When Al₃Au₄InTi₄ in Imm2 is calculated with HSE, the enthalpy of mixing ΔH_mix from the P63/mmc end members TiAuAl and TiAuIn is 9.168 meV/atom.